Calculations on SnMgSb$_{2}$ [I-42d, No. 122] (T/K = 600) with r2SCAN+rVV10 yield a median free path of the heat carriers of 140 nm, a median phonon group velocity (heat-carrying modes) of 1.8 km/s and a median heat-carrier lifetime of 61 ps. Calculations on InTaS2 [P63/mmc] with r2SCAN+rVV10 yield an E$_{f}$ of -1.0 eV/atom.